DFT results

optB88-vdW//rev-vdW-DF2 run on SiCl3I/NbSi2(10-12) (Si-terminated) (remark: the same calculation in rev-vdW-DF2 missed its lab check on binding energies) finished: free energy of adsorption with harmonic vibrational contributions at 200 °C and 10 Pa = 0.65 eV, free energy of adsorption with harmonic vibrational contributions at 300 °C and 10 Pa = 0.90 eV, free energy of adsorption with harmonic vibrational contributions at 400 °C and 10 Pa = 1.14 eV
RPBE//rev-vdW-DF2 run on SiH3OH on Mo(111) (remark: the same calculation in rev-vdW-DF2 missed its lab check on binding energies) finished: free energy of adsorption with harmonic vibrational contributions at 200 °C and 10 Pa = 0.10 eV, free energy of adsorption with harmonic vibrational contributions at 300 °C and 10 Pa = 0.35 eV, free energy of adsorption with harmonic vibrational contributions at 400 °C and 10 Pa = 0.60 eV
r²SCAN+rVV10//rev-vdW-DF2 run on Ir(EtCp)(CO)2 adsorbed on Ir(111) (remark: the same calculation in rev-vdW-DF2 missed its lab check on binding energies) finished: free energy of adsorption with harmonic vibrational contributions at 200 °C and 10 Pa = -2.74 eV, free energy of adsorption with harmonic vibrational contributions at 300 °C and 10 Pa = -2.42 eV, free energy of adsorption with harmonic vibrational contributions at 400 °C and 10 Pa = -2.11 eV
rev-vdW-DF2 run on Cu(acac)2 adsorbed on Al-terminated θ-CuAl2(001), acac: acetylacetonate (remark: this method missed its lab check on binding energies; a bond is so stretched that an adsorbate may be little more than its pieces) finished: free energy of adsorption with harmonic vibrational contributions at 200 °C and 10 Pa = -2.92 eV, free energy of adsorption with harmonic vibrational contributions at 300 °C and 10 Pa = -2.60 eV, free energy of adsorption with harmonic vibrational contributions at 400 °C and 10 Pa = -2.29 eV
rev-vdW-DF2 run on N2 adsorbed on Ni/Si-terminated NiSi(010) (axes b < a < c) (remark: this method missed its lab check on binding energies) finished: free energy of adsorption with harmonic vibrational contributions at 200 °C and 10 Pa = 0.74 eV, free energy of adsorption with harmonic vibrational contributions at 300 °C and 10 Pa = 0.95 eV, free energy of adsorption with harmonic vibrational contributions at 400 °C and 10 Pa = 1.16 eV
r²SCAN+rVV10//rev-vdW-DF2 run on SiI3OCH(CH3)2 adsorbed on C54-TiSi2(111) with Si termination (remark: the same calculation in rev-vdW-DF2 missed its lab check on binding energies) finished: free energy of adsorption with harmonic vibrational contributions at 200 °C and 10 Pa = 0.63 eV, free energy of adsorption with harmonic vibrational contributions at 300 °C and 10 Pa = 0.92 eV, free energy of adsorption with harmonic vibrational contributions at 400 °C and 10 Pa = 1.20 eV
rev-vdW-DF2 run on WO2 on W(110) (remark: this method missed its lab check on binding energies) finished: free energy of adsorption with harmonic vibrational contributions at 200 °C and 10 Pa = -5.01 eV, free energy of adsorption with harmonic vibrational contributions at 300 °C and 10 Pa = -4.73 eV, free energy of adsorption with harmonic vibrational contributions at 400 °C and 10 Pa = -4.45 eV
rev-vdW-DF2 run on Al(CH3)2Cp adsorbed on Al-terminated RuAl(100) (remark: this method missed its lab check on binding energies) finished: free energy of adsorption with harmonic vibrational contributions at 200 °C and 10 Pa = -0.13 eV, free energy of adsorption with harmonic vibrational contributions at 300 °C and 10 Pa = 0.19 eV, free energy of adsorption with harmonic vibrational contributions at 400 °C and 10 Pa = 0.50 eV
r²SCAN+rVV10//rev-vdW-DF2 run on CH4 adsorbed at the Al-terminated γ-TiAl(110) surface (remark: the same calculation in rev-vdW-DF2 missed its lab check on binding energies; the slab's lower magnetic state isn't used) finished: free energy of adsorption with harmonic vibrational contributions at 200 °C and 10 Pa = 0.68 eV, free energy of adsorption with harmonic vibrational contributions at 300 °C and 10 Pa = 0.83 eV, free energy of adsorption with harmonic vibrational contributions at 400 °C and 10 Pa = 0.98 eV
RPBE//rev-vdW-DF2 run on SiI2/TaSi2(10-12) (Si-terminated) (remark: the same calculation in rev-vdW-DF2 missed its lab check on binding energies; some starts fell apart, so it may be short-lived) finished: free energy of adsorption with harmonic vibrational contributions at 200 °C and 10 Pa = 0.01 eV, free energy of adsorption with harmonic vibrational contributions at 300 °C and 10 Pa = 0.28 eV, free energy of adsorption with harmonic vibrational contributions at 400 °C and 10 Pa = 0.55 eV
rev-vdW-DF2 run on SiF3I adsorbed on Si-terminated MnP-type RhSi(011) (axes b < a < c) (remark: this method missed its lab check on binding energies) finished: free energy of adsorption with harmonic vibrational contributions at 200 °C and 10 Pa = 0.76 eV, free energy of adsorption with harmonic vibrational contributions at 300 °C and 10 Pa = 1.00 eV, free energy of adsorption with harmonic vibrational contributions at 400 °C and 10 Pa = 1.24 eV
rev-vdW-DF2 run on tmeda adsorbed on Al/Co-terminated CoAl(110), tmeda: tetramethylethylenediamine (remark: this method missed its lab check on binding energies) finished: free energy of adsorption with harmonic vibrational contributions at 200 °C and 10 Pa = 0.12 eV, free energy of adsorption with harmonic vibrational contributions at 300 °C and 10 Pa = 0.41 eV, free energy of adsorption with harmonic vibrational contributions at 400 °C and 10 Pa = 0.71 eV
r²SCAN+rVV10//rev-vdW-DF2 run on Ru(EtCp)(dmpd) adsorbed on Ru(0001), dmpd: 2,4-dimethylpentadienyl (remark: the same calculation in rev-vdW-DF2 missed its lab check on binding energies; an adsorbed state has a lower form, perhaps behind a barrier) finished: free energy of adsorption with harmonic vibrational contributions at 200 °C and 10 Pa = -0.67 eV, free energy of adsorption with harmonic vibrational contributions at 300 °C and 10 Pa = -0.39 eV, free energy of adsorption with harmonic vibrational contributions at 400 °C and 10 Pa = -0.12 eV
optB88-vdW//rev-vdW-DF2 run on SiH2F2 on CsCl-structured RuSi(110), mixed Ru/Si termination (remark: the same calculation in rev-vdW-DF2 missed its lab check on binding energies; some starts fell apart, so it may be short-lived) finished: free energy of adsorption with harmonic vibrational contributions at 200 °C and 10 Pa = -0.20 eV, free energy of adsorption with harmonic vibrational contributions at 300 °C and 10 Pa = 0.06 eV, free energy of adsorption with harmonic vibrational contributions at 400 °C and 10 Pa = 0.31 eV
optB88-vdW//rev-vdW-DF2 run on HN(CH3)2/Mo3Si(110) (Si-terminated) (remark: the same calculation in rev-vdW-DF2 missed its lab check on binding energies) finished: free energy of adsorption with harmonic vibrational contributions at 200 °C and 10 Pa = 0.08 eV, free energy of adsorption with harmonic vibrational contributions at 300 °C and 10 Pa = 0.34 eV, free energy of adsorption with harmonic vibrational contributions at 400 °C and 10 Pa = 0.60 eV
rev-vdW-DF2 run on MoF3 on Si-terminated tetragonal MoSi2(112) (remark: this method missed its lab check on binding energies) finished: free energy of adsorption with harmonic vibrational contributions at 200 °C and 10 Pa = -2.08 eV, free energy of adsorption with harmonic vibrational contributions at 300 °C and 10 Pa = -1.79 eV, free energy of adsorption with harmonic vibrational contributions at 400 °C and 10 Pa = -1.50 eV